Simulation summary

With transition-state theory on HSE06-D3(BJ)//r2SCAN+rVV10, we obtain for the reaction O-H* + Ru(EtCp)2 → O-Ru(EtCp)* + EtCpH (Ru(EtCp)2 = bis(ethylcyclopentadienyl)ruthenium) at a full inhibitor layer of ethanol (bound by EtOH + OH* → C2H5O* + H2O; 3.4 per nm²), less one molecule per cell, on amorphous MoO$_{3}$ with 4.1 × 10¹⁴ OH/cm² (model of Mo native oxide) (surface cell area 1.46 nm², p = 10 Pa) (remark: not checked against measurements; a structure isn't fully relaxed; from a constrained structure, not a true saddle; one patch of a glass that a learned potential made; the adsorbed precursor is ionized, so this holds only at about one per cell; with estimated vibrations) a log10 of net reaction events per site per second at 150 °C, disregarding competing reactions of -12.8, a log10 of net reaction events per site per second at 250 °C, disregarding competing reactions of -10.4 and a log10 of net reaction events per site per second at 350 °C, disregarding competing reactions of -8.9.
Calculations on the reaction C6H11O* + H2O → C6H12O + OH* at a full inhibitor layer of 3-hexyne (bound by hexyne + H* → C6H11*; 2.8 per nm²) on wurtzite-type CoO(0001) surface with a bridging OH coverage of 5.7 nm⁻² (model of the native oxide of Co) (surface cell area 1.40 nm², p = 10 Pa) with transition-state theory on HSE06-D3(BJ)//r2SCAN+rVV10 (remark: r2SCAN+rVV10 missed its lab check on layers' densities and losses; a higher saddle may lie on the way; includes a rearrangement of the surface; the top comes before the co-reactant splits) yield a log10 of net reaction events per site per second at 150 °C, disregarding competing reactions of -6.1, a log10 of net reaction events per site per second at 250 °C, disregarding competing reactions of -4.8, a log10 of net reaction events per site per second at 350 °C, disregarding competing reactions of -3.9 and a log10 of net reaction events per site per second at 450 °C, disregarding competing reactions of -3.2.
Calculations on the reaction [CH3S]* + HfCl4 → Cl* + [CH3S]HfCl3 at a full inhibitor layer of methanethiol (bound by MeSH + OH* → CH3S* + H2O; 3.3 per nm²) on amorphous HfO$_{2}$ with 6.7 OH/nm² (surface cell area 1.19 nm², p = 10 Pa) with transition-state theory on optB88-vdW//r2SCAN+rVV10 (remark: not checked against measurements; from a constrained structure, not a true saddle; in the adsorbed product the ligand only bridges to the surface; one patch of a glass that a learned potential made; the constraint may raise the top; the products lie above the transition state; with estimated vibrations) yield a log10 of net reaction events per site per second at 150 °C, disregarding competing reactions of 0.2, a log10 of net reaction events per site per second at 250 °C, disregarding competing reactions of 2.6 and a log10 of net reaction events per site per second at 350 °C, disregarding competing reactions of 2.4.
Calculations on the reaction GaMe3 → GaMe2* + Me* (GaMe3 = trimethylgallium) at a full inhibitor layer of butanethiol (bound by BuSH → C4H9S* + ½ H2; 5.6 per nm²), less one molecule per cell, on bare TiN(100) slab (surface cell area 1.78 nm², p = 10 Pa) with transition-state theory on optB88-vdW//r2SCAN+rVV10 (remark: not checked against measurements; from a constrained structure, not a true saddle; the inhibitors move aside, over an unknown barrier; the product can fall back, so it assumes a further step that takes 1 s; the reference layer relaxed to a lower form; with estimated vibrations) yield a log10 of net reaction events per site per second at 150 °C, disregarding competing reactions of -23.7, a log10 of net reaction events per site per second at 250 °C, disregarding competing reactions of -22.1 and a log10 of net reaction events per site per second at 350 °C, disregarding competing reactions of -21.0.
Calculations on the reaction [CH3O3S]* + Ru(tmm)(CO)3 → [CH3O3S]Ru(tmm)(CO)2* + CO (Ru(tmm)(CO)3 = tricarbonyl(trimethylenemethane)ruthenium) at a full inhibitor layer of methanesulfonic acid (bound by MeSO3H → CH3SO3* + ½ H2; 5.4 per nm²) on bare copper(111) (surface cell area 1.48 nm², p = 10 Pa) with transition-state theory on optB88-vdW//r2SCAN+rVV10 (remark: not checked against measurements; an unconfirmed saddle; the reference layer relaxed to a lower form; with estimated vibrations) yield a log10 of net reaction events per site per second at 150 °C, disregarding competing reactions of -16.3, a log10 of net reaction events per site per second at 250 °C, disregarding competing reactions of -13.4 and a log10 of net reaction events per site per second at 350 °C, disregarding competing reactions of -11.4.
With transition-state theory on rev-vdW-DF2//r2SCAN+rVV10, we obtain for the reaction OMe* + HfCl4 → Cl* + HfCl3(OMe) on (101) face of α-cristobalite (SiO$_{2}$) bearing 4.9 OCH$_{3}$ groups per square nanometer (surface cell area 1.63 nm², p = 10 Pa) (remark: this method missed its lab check on sticking probabilities) a log10 of net reaction events per site per second at 150 °C, disregarding competing reactions of -9.5, a log10 of net reaction events per site per second at 250 °C, disregarding competing reactions of -8.0, a log10 of net reaction events per site per second at 350 °C, disregarding competing reactions of -7.0 and a log10 of net reaction events per site per second at 450 °C, disregarding competing reactions of -6.3.
Calculations on the reaction APTES → SiC9H23NO3* (in which the surface's N-Si bond parts; APTES = (3-aminopropyl)triethoxysilane) on a-Si$_{3}$N$_{4}$ slab terminated by NH$_{2}$ (4.3 nm⁻²) and NH (4.3 nm⁻²) (surface cell area 1.16 nm², p = 10 Pa) with transition-state theory on r2SCAN+rVV10 (remark: this method missed its lab check on sticking probabilities; crowded by its periodic images; its edge-sharing tetrahedra may be unusually reactive; one patch of a glass that a learned potential made; other bonds change too; the product can fall back, so it assumes a further step that takes 1 s; the slab has a lower form) yield a log10 of net reaction events per site per second at 450 °C, disregarding competing reactions of -5.4.
Calculations on the reaction O-H* + MoCl5 → O-MoCl4* + HCl at a full inhibitor layer of trimethoxy(phenyl)silane (bound by SiPh(OMe)3 + H* → SiC8H11O2* + CH4O; 1.8 per nm²), less one molecule per cell, on amorphous Al$_{2}$O$_{3}$ with 7.2 OH/nm² (surface cell area 1.11 nm², p = 10 Pa) with transition-state theory on HSE06-D3(BJ)//r2SCAN+rVV10 (remark: not checked against measurements; one patch of a glass that a learned potential made; the slab has a lower form; with estimated vibrations) yield a log10 of net reaction events per site per second at 250 °C, disregarding competing reactions of 4.1, a log10 of net reaction events per site per second at 400 °C, disregarding competing reactions of 4.1 and a log10 of net reaction events per site per second at 550 °C, disregarding competing reactions of 4.0.
With transition-state theory on optB88-vdW//r2SCAN+rVV10, we obtain for the reaction Mo(MeCp)(CO)2(NO) → Mo(MeCp)(CO)(NO)* + CO* (Mo(MeCp)(CO)2(NO) = dicarbonyl(methylcyclopentadienyl)(nitrosyl)molybdenum) at a full inhibitor layer of butanethiol (bound by BuSH → C4H9S* + ½ H2; 6.1 per nm²) on bare tungsten(110) (surface cell area 1.48 nm², p = 10 Pa) (remark: not checked against measurements; from a constrained structure, not a true saddle; the final products' energy is unknown; the inhibitors move aside, over an unknown barrier; the top may be a constrained point on the way into the layer; with estimated vibrations) a log10 of net reaction events per site per second at 150 °C, disregarding competing reactions of -62.0, a log10 of net reaction events per site per second at 250 °C, disregarding competing reactions of -51.0 and a log10 of net reaction events per site per second at 350 °C, disregarding competing reactions of -43.6.
With transition-state theory on rev-vdW-DF2//r2SCAN+rVV10, we obtain for the reaction MoO2Cl2 → MoO2Cl* + Cl* (opening one of the surface's Si-Ge bonds) on H-terminated Si$_{0.5}$Ge$_{0.5}$(100)-(2×1) (one H per dimer atom) (surface cell area 1.22 nm², p = 10 Pa) (remark: this method missed its lab check on sticking probabilities; one random arrangement of the alloy; the product can fall back, so it assumes a further step that takes 1 s; with estimated vibrations) a log10 of net reaction events per site per second at 150 °C, disregarding competing reactions of -13.5, a log10 of net reaction events per site per second at 250 °C, disregarding competing reactions of -13.0, a log10 of net reaction events per site per second at 350 °C, disregarding competing reactions of -13.1 and a log10 of net reaction events per site per second at 450 °C, disregarding competing reactions of -13.1.
Calculations on the reaction O-H* + Ru(acac)3 → O-Ru(acac)2* + Hacac (Ru(acac)3 = tris(acetylacetonato)ruthenium) on disordered RuO$_{2}$ on Ru(0001) with an OH density of 3.8 nm⁻² (ruthenium native-oxide model) (surface cell area 1.57 nm², p = 10 Pa) with transition-state theory on r2SCAN+rVV10 (remark: this method missed its lab check on sticking probabilities; one patch of a glass that a learned potential made) yield a log10 of net reaction events per site per second at 150 °C, disregarding competing reactions of -2.2, a log10 of net reaction events per site per second at 250 °C, disregarding competing reactions of 0.2, a log10 of net reaction events per site per second at 350 °C, disregarding competing reactions of -0.4 and a log10 of net reaction events per site per second at 450 °C, disregarding competing reactions of -0.9.
With transition-state theory on r2SCAN+rVV10, we obtain for the reaction MoO2Cl2 → MoO2Cl* + Cl* at a full inhibitor layer of butylphosphonic acid (bound by BuPO3H2 → PC4H10O3* + ½ H2; 4.8 per nm²) on bare Pt(111) (1.67 nm² cell, gas at 10 Pa) (remark: not checked against measurements; from a constrained structure, not a true saddle; the product can fall back, so it assumes a further step that takes 1 s; the top may be a constrained point on the way into the layer; with estimated vibrations) a log10 of net reaction events per site per second at 250 °C, disregarding competing reactions of -10.7, a log10 of net reaction events per site per second at 400 °C, disregarding competing reactions of -11.3 and a log10 of net reaction events per site per second at 550 °C, disregarding competing reactions of -11.6.
With transition-state theory on r2SCAN+rVV10, we obtain for the reaction C4H11OSi* → CH3* + C3H8OSi* at a full inhibitor layer of methoxytrimethylsilane (bound by SiMe3(OMe) → SiC4H11O* + ½ H2; 2.6 per nm²) on bare molybdenum(110) (surface cell area 1.54 nm²) (remark: this method missed its lab check on layers' densities and losses; a higher saddle may lie on the way; faster ways of decomposing weren't searched; other bonds change too; the product can fall back, so it assumes a further step that takes 1 s; the products may lie far above their lowest places; with estimated vibrations) a log10 of net reaction events per site per second at 150 °C, disregarding competing reactions of 0.0, a log10 of net reaction events per site per second at 250 °C, disregarding competing reactions of -0.1, a log10 of net reaction events per site per second at 350 °C, disregarding competing reactions of -0.2 and a log10 of net reaction events per site per second at 450 °C, disregarding competing reactions of -0.2.
With transition-state theory on r2SCAN+rVV10, we obtain for the reaction N-H* + SiMe3(NMe2) → N-SiMe3* + HNMe2 (SiMe3(NMe2) = (dimethylamino)trimethylsilane) on θ-TaN(0001), with a full layer of NH in the places of the next N (0.89 nm² cell, gas at 10 Pa) (remark: this method missed its lab check on sticking probabilities; a structure isn't fully relaxed) a log10 of net reaction events per site per second at 150 °C, disregarding competing reactions of -30.7, a log10 of net reaction events per site per second at 250 °C, disregarding competing reactions of -25.6, a log10 of net reaction events per site per second at 350 °C, disregarding competing reactions of -22.0 and a log10 of net reaction events per site per second at 450 °C, disregarding competing reactions of -19.5.
With transition-state theory on optB88-vdW//r2SCAN+rVV10, we obtain for the reaction O-H* + Hf(NMe2)4 → O-Hf(NMe2)3* + HNMe2 (Hf(NMe2)4 = tetrakis(dimethylamido)hafnium) at a full inhibitor layer of aniline (bound by aniline + OH* → C6H6N* + H2O; 3.3 per nm²) on La$_{2}$O$_{3}$(0001) (hexagonal, hydroxylated, 10.0 OH/nm²) (surface cell area 1.20 nm², p = 10 Pa) (remark: not checked against measurements; a higher saddle may lie on the way; a product has no bond to the surface, and might desorb; a surface atom is drawn up, over an unknown barrier; an unconfirmed saddle; the separated products may be too high; the slab has a lower form; the surface has many forms, and lower ones may exist; with estimated vibrations) a log10 of net reaction events per site per second at 150 °C, disregarding competing reactions of -21.3, a log10 of net reaction events per site per second at 250 °C, disregarding competing reactions of -18.5 and a log10 of net reaction events per site per second at 350 °C, disregarding competing reactions of -16.8.
With transition-state theory on r2SCAN+rVV10, we obtain for the reaction RuO4 → RuO4* (between the inhibitors) at a full inhibitor layer of ethanethiol (bound by EtSH → C2H5S* + ½ H2; 6.3 per nm²) on bare Ru(0001) (1.57 nm² cell, gas at 10 Pa) (remark: not checked against measurements; each molecule is taken to wait as the bound ion; from a constrained structure, not a true saddle; the adsorbed precursor is ionized, so this holds only at about one per cell; the inhibitors move aside, over an unknown barrier; the top may be a constrained point on the way into the layer; with estimated vibrations) a log10 of net reaction events per site per second at 150 °C, disregarding competing reactions of -0.4, a log10 of net reaction events per site per second at 250 °C, disregarding competing reactions of 1.8 and a log10 of net reaction events per site per second at 350 °C, disregarding competing reactions of 2.8.
With transition-state theory on optB88-vdW//r2SCAN+rVV10, we obtain for the reaction MoCl5 → MoCl4* + Cl* at a full inhibitor layer of (dimethylamino)trimethylsilane (bound by SiMe3(NMe2) → SiC5H14N* + H*; 2.7 per nm²) on CoSi$_{2}$(111) (bare, Si-Co-Si termination) (surface cell area 1.10 nm², p = 10 Pa) (remark: not checked against measurements; from a constrained structure, not a true saddle; includes a rearrangement of the surface; other bonds change too; the adsorbed precursor is ionized, so this holds only at about one per cell; the inhibitors move aside, over an unknown barrier; the product can fall back, so it assumes a further step that takes 1 s; the top may be a constrained point on the way into the layer; with estimated vibrations) a log10 of net reaction events per site per second at 250 °C, disregarding competing reactions of 3.2, a log10 of net reaction events per site per second at 400 °C, disregarding competing reactions of -0.3 and a log10 of net reaction events per site per second at 550 °C, disregarding competing reactions of -2.8.
Calculations on the reaction Hf(NMe2)4 → Hf(NMe2)3* + NMe2* (Hf(NMe2)4 = tetrakis(dimethylamido)hafnium) at a full inhibitor layer of butanethiol (bound by BuSH → C4H9S* + ½ H2; 6.5 per nm²), less one molecule per cell, on bare NiAl(110) slab (surface cell area 0.92 nm², p = 10 Pa) with transition-state theory on rev-vdW-DF2//r2SCAN+rVV10 (remark: not checked against measurements; a lower path may exist; a product has no bond to the surface, and might desorb; a surface atom is drawn up, over an unknown barrier; an inhibitor lifts off the surface, over an unknown barrier; an unconfirmed saddle; includes a rearrangement of the surface; the inhibitors move aside, over an unknown barrier; the product can fall back, so it assumes a further step that takes 1 s; the reference layer relaxed to a lower form; with estimated vibrations) yield a log10 of net reaction events per site per second at 150 °C, disregarding competing reactions of -37.5, a log10 of net reaction events per site per second at 250 °C, disregarding competing reactions of -34.1 and a log10 of net reaction events per site per second at 350 °C, disregarding competing reactions of -31.8.
Calculations on the reaction Mo(CO)3(cht·H)* + H2 → Mo(CO)2(cht·H)(H2)* + CO on amorphous TiO2 with 4.1 OH per nm², carrying the product of O-H* + Mo(cht)(CO)3 → O-Mo(CO)3(cht·H)* (1.46 nm² cell, gas at 10 Pa) with transition-state theory on HSE06-D3(BJ)//r2SCAN+rVV10 (remark: not checked against measurements; a lower path may exist; one patch of a glass that a learned potential made; the ligand could probably leave far faster unaided) yield a log10 of net reaction events per site per second at 150 °C, disregarding competing reactions of -5.2, a log10 of net reaction events per site per second at 250 °C, disregarding competing reactions of -3.3, a log10 of net reaction events per site per second at 350 °C, disregarding competing reactions of -2.1 and a log10 of net reaction events per site per second at 450 °C, disregarding competing reactions of -1.2.
Calculations on the reaction C4H7O* + H2O → butanal + OH* at a full inhibitor layer of butanal (bound by butanal → C4H7O* + H*; 3.8 per nm²) on bare C54-phase TiSi$_{2}$(001) (surface cell area 1.57 nm², p = 10 Pa) with transition-state theory on r2SCAN+rVV10 (remark: this method missed its lab check on layers' densities and losses; the loss may only thin the layer; the saddle covers only part of the step; the slab has a lower form) yield a log10 of net reaction events per site per second at 150 °C, disregarding competing reactions of -3.4, a log10 of net reaction events per site per second at 250 °C, disregarding competing reactions of 0.6, a log10 of net reaction events per site per second at 350 °C, disregarding competing reactions of 3.2 and a log10 of net reaction events per site per second at 450 °C, disregarding competing reactions of 3.7.